Simulation summary

| Crystal | Symmetry | Method | Incompressibility [GPa] |
|---|---|---|---|
| Au2CuAl | I-4m2 | EAM (force field) | 131 |
| ScLaBiAlO6 | R3 | CHGNet 0.3.0 (machine-learned potential) | 136 |
| CoNi3AgCd3 | P4mm | PET-OMat-S (machine-learned potential) | 93 |
| Zn2HgSeTe2 | I-4m2 | DFT-r2SCAN | 50 |